r²SCAN+rVV10 run on SnCaSr2H2 [#63] finished: magnitude of C_Q(H) = 0.0039 MHz, H NQR frequency ν_NQR (highest line) = 0.0033 MHz
DFT (r2SCAN) run on Ni2La [#12] finished: bare plasma frequency ω_pl = 2.73 eV, root-mean-square Fermi velocity = 2.55 ×10⁵ m/s, ρ_0λ product = 18.7 ×10⁻¹⁶ Ω m², lowest free-carrier plasma energy = 2.20 eV, plasma frequency along the direction where it is highest = 3.29 eV, best-axis ρλ = 13.1 ×10⁻¹⁶ Ω m²